1. zinc-blende BN, Al_i, defects of charge +3 at 1 × 10²⁰ cm⁻³, no scattering by free electrons or holes: r2SCAN + T-matrix and Boltzmann transport (remark: this method missed its lab check on dopants that give free carriers; the defect's scattering is probably a little low) lattice contribution to the thermal conductivity at 200 K 571 W m⁻¹ K⁻¹, lattice contribution to the thermal conductivity at 400 K 220 W m⁻¹ K⁻¹, lattice contribution to the thermal conductivity at 600 K 177 W m⁻¹ K⁻¹
2. beta-SiC, O_i, electrically neutral, 1x10^20 defects/cc: HSE06 (partly with r2SCAN force constants) + T-matrix and Boltzmann transport (remark: the same calculation in r2SCAN missed its lab check; from a small supercell, whose images affect the defect strongly; rough, as an atom is too loosely held to be harmonic) lattice contribution to the thermal conductivity at 200 K 379 W m⁻¹ K⁻¹, lattice contribution to the thermal conductivity at 400 K 209 W m⁻¹ K⁻¹, lattice contribution to the thermal conductivity at 600 K 148 W m⁻¹ K⁻¹
3. wurtzite GaN (P63mc), Mg_Ga, q = -1, defect density 1×10²⁰ cm⁻³, without phonon-carrier scattering, orientational average: HSE06 (partly with r2SCAN force constants) + T-matrix and Boltzmann transport (remark: the same calculation in r2SCAN missed its lab check on dopants that give free carriers; the defect's scattering is probably a little low) lattice contribution to the thermal conductivity at 200 K 268 W m⁻¹ K⁻¹, lattice contribution to the thermal conductivity at 400 K 125 W m⁻¹ K⁻¹, lattice contribution to the thermal conductivity at 600 K 83.0 W m⁻¹ K⁻¹
4. cubic BAs, P_i, defects of charge -1 at 1 × 10²⁰ cm⁻³, no scattering by free electrons or holes: r2SCAN + T-matrix and Boltzmann transport (remark: this method missed its lab check on dopants that give free carriers) lattice contribution to the thermal conductivity at 200 K 183 W m⁻¹ K⁻¹, lattice contribution to the thermal conductivity at 400 K 104 W m⁻¹ K⁻¹, lattice contribution to the thermal conductivity at 600 K 81.3 W m⁻¹ K⁻¹